Simulation summary

We ran derived from HSE06, and from a hydrogen-like model (on r2SCAN+rVV10's band mass), and from the study of a defect (r2SCAN+rVV10, against HSE06's band edges) on O on N's site in ZnIn2SnN4 in I-4 and found that its formation energy of the donor in its ionized state for EF at the bottom of the conduction band is -0.24 eV.
We ran derived from HSE06, and from the study of a defect (r2SCAN+rVV10, against HSE06's band edges) on a F substitutional on O in cubic Sb2O3 and found that its formation energy of the donor in its ionized state for EF at the bottom of the conduction band is 2.12 eV.
We ran derived from HSE06, and from the study of a defect (r2SCAN+rVV10, against HSE06's band edges) on a Cl substitutional on S in monoclinic Ag12Ti5SnS18 in P2_1 and found that its formation energy of the donor in its ionized state for EF at the bottom of the conduction band is 0.82 eV.
When Cl on S's site in Cd4SeS3 in R-3m is calculated with derived from HSE06, and from a hydrogen-like model (on r2SCAN's band mass), and from the study of a defect (r2SCAN, against HSE06's band edges), the formation energy of the donor in its ionized state for EF at the bottom of the conduction band is -0.44 eV.
We ran derived from HSE06, and from a hydrogen-like model (on r2SCAN's band mass), and from the study of a defect (r2SCAN, against HSE06's band edges) on a Cl substitutional on S in trigonal Na2PbS2 in P-3 and found that its formation energy of the donor in its ionized state for EF at the bottom of the conduction band is 1.37 eV.
When a Ca substitutional on K in tetragonal ordered Cs1.5K0.5AuBr in P4/mmm is calculated with derived from the study of a defect (r2SCAN+rVV10, against HSE06's band edges), the formation energy of the donor in its ionized state for EF at the bottom of the conduction band is 0.62 eV.
We ran derived from HSE06, and from a hydrogen-like model (on r2SCAN's band mass), and from the study of a defect (r2SCAN, against HSE06's band edges) on a P substitutional on Si in triclinic ordered Ge0.0625Si0.9375 in P1 and found that its formation energy of the donor in its ionized state for EF at the bottom of the conduction band is 0.83 eV.
When a Cd substitutional on Ag in monoclinic AgCO2 in P2_1/c is calculated with derived from HSE06, and from the study of a defect (r2SCAN, against HSE06's band edges), the formation energy of the donor in its ionized state for EF at the bottom of the conduction band is 2.60 eV.